DFT results

Al6PAs4Sb [P3m1], neutral P-on-Sb antisite, 48-atom cell / DFT-PBE / average outward displacement of the defect's nearest neighbors: -0.196 Å / largest displacement magnitude among host-lattice atoms: 0.214 Å